Relaxed structures from a DFT study of C2H5 adsorbed on Rh(111) precovered with 9.9 F per nm²

They can include metastable forms and reference structures, such as a clean host or a free molecule. Learned potentials proposed many of the starting structures, and made any amorphous part.

A slab (C2F10H5Rh64), relaxed in rev-vdW-DF2 with the first 32 atoms held:
81
Lattice="10.7803 0 0 -5.3901 9.336 0 0 0 25" pbc="T T F"
Rh 0 1.556 6
Rh 2.695 1.556 6
Rh 5.39 1.556 6
Rh 8.085 1.556 6
Rh -1.347 3.89 6
Rh 1.347 3.89 6
Rh 4.043 3.89 6
Rh 6.738 3.89 6
Rh -2.695 6.224 6
Rh 0 6.224 6
Rh 2.695 6.224 6
Rh 5.39 6.224 6
Rh -4.043 8.558 6
Rh -1.348 8.558 6
Rh 1.348 8.558 6
Rh 4.043 8.558 6
Rh 1.347 0.778 8.2
Rh 4.043 0.778 8.2
Rh 6.738 0.778 8.2
Rh 9.433 0.778 8.2
Rh 0 3.112 8.2
Rh 2.695 3.112 8.2
Rh 5.39 3.112 8.2
Rh 8.085 3.112 8.2
Rh -1.347 5.446 8.2
Rh 1.347 5.446 8.2
Rh 4.043 5.446 8.2
Rh 6.738 5.446 8.2
Rh -2.695 7.78 8.2
Rh 0 7.78 8.2
Rh 2.695 7.78 8.2
Rh 5.39 7.78 8.2
Rh 0.001 0.002 10.339
Rh 8.074 0.006 10.346
Rh -4.037 7 10.344
Rh 1.335 7.004 10.339
Rh 1.353 2.338 10.423
Rh 4.038 2.32 10.42
Rh 6.723 2.34 10.422
Rh 9.425 2.317 10.415
Rh -2.69 4.678 10.382
Rh -0.01 4.656 10.354
Rh 2.696 4.683 10.381
Rh 5.383 4.685 10.38
Rh -1.352 6.998 10.432
Rh 4.04 7.014 10.377
Rh -2.703 9.328 10.403
Rh -0.023 9.318 10.428
Rh -1.351 3.875 12.521
Rh 1.349 3.916 12.528
Rh 6.713 3.92 12.516
Rh 0.016 6.186 12.521
Rh 2.711 6.24 12.517
Rh 5.366 6.227 12.512
Rh -4.048 8.529 12.5
Rh 1.351 8.52 12.514
Rh 4.041 8.562 12.466
Rh 0.03 1.584 12.561
Rh 2.67 1.616 12.558
Rh 5.408 1.615 12.554
Rh 8.048 1.588 12.561
Rh 4.03 3.938 12.633
Rh -2.667 6.189 12.569
Rh -1.321 8.48 12.592
F 9.417 0.714 14.062
F 4.056 0.754 14.081
F 5.758 7.669 14.141
F 1.371 1.569 14.234
F 6.724 1.598 14.23
F 6.919 5.038 14.199
F 0.952 5.161 14.163
F -1.992 7.363 14.237
F 2.218 7.662 14.176
F -1.376 3.734 14.425
C 3.987 3.805 14.761
H 3.098 3.182 14.941
H 4.907 3.227 14.943
H 3.036 5.687 15.335
H 4.84 5.737 15.327
C 3.955 5.111 15.501
H 3.967 4.858 16.582

A slab (C2F10H5Rh64), relaxed in rev-vdW-DF2 with the first 32 atoms held:
81
Lattice="10.7803 0 0 -5.3901 9.336 0 0 0 25" pbc="T T F"
Rh 0 1.556 6
Rh 2.695 1.556 6
Rh 5.39 1.556 6
Rh 8.085 1.556 6
Rh -1.347 3.89 6
Rh 1.347 3.89 6
Rh 4.043 3.89 6
Rh 6.738 3.89 6
Rh -2.695 6.224 6
Rh 0 6.224 6
Rh 2.695 6.224 6
Rh 5.39 6.224 6
Rh -4.043 8.558 6
Rh -1.348 8.558 6
Rh 1.348 8.558 6
Rh 4.043 8.558 6
Rh 1.347 0.778 8.2
Rh 4.043 0.778 8.2
Rh 6.738 0.778 8.2
Rh 9.433 0.778 8.2
Rh 0 3.112 8.2
Rh 2.695 3.112 8.2
Rh 5.39 3.112 8.2
Rh 8.085 3.112 8.2
Rh -1.347 5.446 8.2
Rh 1.347 5.446 8.2
Rh 4.043 5.446 8.2
Rh 6.738 5.446 8.2
Rh -2.695 7.78 8.2
Rh 0 7.78 8.2
Rh 2.695 7.78 8.2
Rh 5.39 7.78 8.2
Rh 1.349 2.351 10.338
Rh 1.359 6.987 10.35
Rh 6.731 7.003 10.339
Rh 10.777 0.001 10.351
Rh -1.34 2.335 10.393
Rh 4.03 2.329 10.411
Rh 6.74 2.335 10.423
Rh -2.675 4.676 10.416
Rh -0.011 4.681 10.402
Rh 2.693 4.659 10.404
Rh 5.399 4.661 10.415
Rh -1.365 6.992 10.364
Rh 4.051 6.996 10.407
Rh -2.71 9.332 10.369
Rh -0.029 9.331 10.383
Rh 2.681 9.335 10.422
Rh 0.027 1.566 12.493
Rh 2.676 1.585 12.539
Rh 1.359 3.913 12.538
Rh 6.699 3.857 12.521
Rh 0.025 6.246 12.516
Rh 2.711 6.195 12.54
Rh 5.359 6.201 12.521
Rh 1.32 8.528 12.517
Rh -4.05 8.568 12.476
Rh -1.369 8.593 12.491
Rh 5.353 1.538 12.558
Rh 8.054 1.495 12.569
Rh -1.289 3.949 12.585
Rh 4.027 3.864 12.644
Rh -2.662 6.244 12.559
Rh 3.993 8.561 12.558
F 8.116 3.085 14.077
F 6.754 5.412 14.094
F 0.36 7.55 14.135
F -2.42 7.775 14.129
F 5.382 7.791 14.074
F 8.731 0.375 14.218
F 1.331 1.224 14.153
F 0.125 3.89 14.225
F 5.433 1.257 14.466
F 2.709 6.365 14.456
C 4.273 3.939 14.772
H 5.25 3.458 14.908
H 4.316 5.029 14.903
H 3.145 2.203 15.445
H 2.199 3.74 15.42
C 3.189 3.292 15.572
H 3.451 3.469 16.637

A slab (C2F10H5Rh64), relaxed in rev-vdW-DF2 with the first 32 atoms held:
81
Lattice="10.7803 0 0 -5.3901 9.336 0 0 0 25" pbc="T T F"
Rh 0 1.556 6
Rh 2.695 1.556 6
Rh 5.39 1.556 6
Rh 8.085 1.556 6
Rh -1.347 3.89 6
Rh 1.347 3.89 6
Rh 4.043 3.89 6
Rh 6.738 3.89 6
Rh -2.695 6.224 6
Rh 0 6.224 6
Rh 2.695 6.224 6
Rh 5.39 6.224 6
Rh -4.043 8.558 6
Rh -1.348 8.558 6
Rh 1.348 8.558 6
Rh 4.043 8.558 6
Rh 1.347 0.778 8.2
Rh 4.043 0.778 8.2
Rh 6.738 0.778 8.2
Rh 9.433 0.778 8.2
Rh 0 3.112 8.2
Rh 2.695 3.112 8.2
Rh 5.39 3.112 8.2
Rh 8.085 3.112 8.2
Rh -1.347 5.446 8.2
Rh 1.347 5.446 8.2
Rh 4.043 5.446 8.2
Rh 6.738 5.446 8.2
Rh -2.695 7.78 8.2
Rh 0 7.78 8.2
Rh 2.695 7.78 8.2
Rh 5.39 7.78 8.2
Rh 10.774 0.001 10.337
Rh -0.007 4.662 10.349
Rh 2.696 4.666 10.345
Rh 6.736 7 10.344
Rh 8.067 0 10.373
Rh 1.346 2.334 10.423
Rh 4.033 2.317 10.413
Rh 6.72 2.34 10.422
Rh 9.425 2.316 10.411
Rh -2.69 4.68 10.382
Rh 5.382 4.685 10.379
Rh -1.357 7 10.432
Rh 1.336 7.012 10.352
Rh 4.024 7.008 10.406
Rh -2.711 9.327 10.404
Rh -0.035 9.329 10.413
Rh -1.332 3.88 12.521
Rh 1.358 3.909 12.503
Rh 6.723 3.919 12.507
Rh 0.017 6.211 12.501
Rh 2.709 6.227 12.523
Rh 5.358 6.23 12.516
Rh -4.058 8.53 12.497
Rh 1.354 8.53 12.521
Rh 4.012 8.543 12.504
Rh 0.02 1.581 12.559
Rh 2.665 1.612 12.56
Rh 5.409 1.623 12.564
Rh 8.047 1.587 12.56
Rh 4.034 3.937 12.623
Rh -2.66 6.188 12.582
Rh -1.341 8.495 12.581
F 9.401 0.663 14.075
F 4.059 0.78 14.075
F 1.271 5.387 14.092
F 5.773 7.689 14.149
F 1.359 1.626 14.234
F 6.734 1.847 14.223
F 6.993 5.098 14.173
F -1.933 7.353 14.233
F -1.213 3.832 14.429
F 1.367 8.331 14.427
C 3.96 3.874 14.747
H 2.996 3.372 14.925
H 4.795 3.191 14.967
H 3.295 5.92 15.192
H 5.071 5.652 15.354
C 4.08 5.194 15.456
H 3.933 4.992 16.537

A slab (C2F10H5Rh64), relaxed in rev-vdW-DF2 with the first 32 atoms held:
81
Lattice="10.7803 0 0 -5.3901 9.336 0 0 0 25" pbc="T T F"
Rh 0 1.556 6
Rh 2.695 1.556 6
Rh 5.39 1.556 6
Rh 8.085 1.556 6
Rh -1.347 3.89 6
Rh 1.347 3.89 6
Rh 4.043 3.89 6
Rh 6.738 3.89 6
Rh -2.695 6.224 6
Rh 0 6.224 6
Rh 2.695 6.224 6
Rh 5.39 6.224 6
Rh -4.043 8.558 6
Rh -1.348 8.558 6
Rh 1.348 8.558 6
Rh 4.043 8.558 6
Rh 1.347 0.778 8.2
Rh 4.043 0.778 8.2
Rh 6.738 0.778 8.2
Rh 9.433 0.778 8.2
Rh 0 3.112 8.2
Rh 2.695 3.112 8.2
Rh 5.39 3.112 8.2
Rh 8.085 3.112 8.2
Rh -1.347 5.446 8.2
Rh 1.347 5.446 8.2
Rh 4.043 5.446 8.2
Rh 6.738 5.446 8.2
Rh -2.695 7.78 8.2
Rh 0 7.78 8.2
Rh 2.695 7.78 8.2
Rh 5.39 7.78 8.2
Rh 2.692 0.009 10.335
Rh 5.371 4.656 10.342
Rh 8.077 4.667 10.35
Rh 8.068 -0.001 10.434
Rh 1.368 2.34 10.38
Rh 4.033 2.318 10.408
Rh 6.705 2.332 10.428
Rh 9.427 2.328 10.421
Rh -0.017 4.68 10.413
Rh 2.685 4.661 10.376
Rh -4.036 6.998 10.366
Rh -1.355 7.01 10.355
Rh 1.344 7.007 10.413
Rh 4.054 6.99 10.398
Rh -0.017 9.332 10.388
Rh 5.392 9.317 10.385
Rh 0.019 1.543 12.506
Rh -1.339 3.854 12.548
Rh 1.336 3.907 12.534
Rh 6.691 3.91 12.519
Rh -2.707 6.228 12.466
Rh 5.389 6.204 12.515
Rh -4.06 8.542 12.509
Rh 4.07 8.528 12.55
Rh -1.375 8.57 12.499
Rh 2.672 1.615 12.568
Rh 5.347 1.619 12.573
Rh 8.145 1.559 12.562
Rh 4.019 3.935 12.603
Rh 0.041 6.239 12.552
Rh 2.732 6.194 12.557
Rh 1.373 8.511 12.562
F 6.775 0.81 14.073
F -1.393 5.459 14.052
F -2.735 8.032 14.106
F 1.166 1.179 14.167
F 4.069 1.213 14.194
F 8.735 2.741 14.212
F 6.466 5.295 14.155
F 0.585 7.462 14.225
F 1.016 3.971 14.439
H 2.5 5.99 14.461
F 4.105 8.555 14.475
C 3.834 4.187 14.688
H 3.121 3.401 14.961
H 4.853 3.961 15.029
C 3.387 5.566 15.062
H 4.182 6.317 15.12
H 2.838 5.549 16.026

A slab (C2F10H5Rh64), relaxed in rev-vdW-DF2 with the first 32 atoms held:
81
Lattice="10.7803 0 0 -5.3901 9.336 0 0 0 25" pbc="T T F"
Rh 0 1.556 6
Rh 2.695 1.556 6
Rh 5.39 1.556 6
Rh 8.085 1.556 6
Rh -1.347 3.89 6
Rh 1.347 3.89 6
Rh 4.043 3.89 6
Rh 6.738 3.89 6
Rh -2.695 6.224 6
Rh 0 6.224 6
Rh 2.695 6.224 6
Rh 5.39 6.224 6
Rh -4.043 8.558 6
Rh -1.348 8.558 6
Rh 1.348 8.558 6
Rh 4.043 8.558 6
Rh 1.347 0.778 8.2
Rh 4.043 0.778 8.2
Rh 6.738 0.778 8.2
Rh 9.433 0.778 8.2
Rh 0 3.112 8.2
Rh 2.695 3.112 8.2
Rh 5.39 3.112 8.2
Rh 8.085 3.112 8.2
Rh -1.347 5.446 8.2
Rh 1.347 5.446 8.2
Rh 4.043 5.446 8.2
Rh 6.738 5.446 8.2
Rh -2.695 7.78 8.2
Rh 0 7.78 8.2
Rh 2.695 7.78 8.2
Rh 5.39 7.78 8.2
Rh 1.342 2.336 10.346
Rh 5.382 9.335 10.345
Rh 2.677 0.011 10.419
Rh 8.078 0.002 10.383
Rh -1.343 2.325 10.384
Rh 4.041 2.316 10.379
Rh 6.746 2.31 10.386
Rh -2.671 4.669 10.384
Rh -0.005 4.672 10.396
Rh 2.678 4.669 10.384
Rh 5.397 4.663 10.426
Rh -4.027 7.01 10.379
Rh -1.342 7.017 10.402
Rh 1.35 7.009 10.383
Rh 4.033 7.013 10.384
Rh -0.01 9.323 10.403
Rh -0.003 1.55 12.482
Rh 2.721 1.579 12.538
Rh 5.397 1.556 12.544
Rh 1.329 3.929 12.526
Rh 4.075 3.905 12.523
Rh 6.728 3.895 12.519
Rh -2.689 6.22 12.536
Rh 2.725 6.212 12.533
Rh 5.394 6.195 12.525
Rh -4.051 8.518 12.543
Rh -1.368 8.575 12.548
Rh 3.985 8.55 12.52
Rh 8.046 1.505 12.555
Rh -1.332 3.928 12.555
Rh 0.015 6.26 12.578
Rh 1.305 8.517 12.611
F 1.188 0.864 14.073
F 2.988 3.12 14.116
F 7.915 3.225 14.101
F 5.586 7.478 14.137
F 9.013 0.486 14.184
F 0.038 3.662 14.198
H 0.408 5.96 14.351
F 2.967 6.026 14.444
F -2.697 6.091 14.449
F -1.758 8.827 14.417
F 5.46 1.728 14.457
C 1.069 8.138 14.681
C 0.303 6.903 15.034
H 2.131 8.107 14.957
H 0.567 9.066 14.988
H -0.758 7.06 15.241
H 0.803 6.369 15.867
